DFT results

Q: What does LDA give for Mo substituting for Cr (4-fold site) in MgCr5Se8 (I-4m2) (1 in 10) (remark: doubtful: it includes the strain energy of another functional's geometry)?
A: The substitution energy is 1.56 eV.

Q: What does optB88-vdW give for a Cd dopant on an In site in Ag4InBi (#216) (1-in-4 replacement) (remark: doubtful: it includes the strain energy of another functional's geometry)?
A: The substitution energy is 0.20 eV.

Q: What does HSE06 give for Ge substituting for Al (site 1 of 2) in YInAl4N6 (Cm) (1 in 12)?
A: The substitution energy is 4.21 eV.

Q: What does PBEsol give for a P dopant on a C site in ScZrSnC (#187) (1-in-8 replacement)?
A: The substitution energy is -0.57 eV.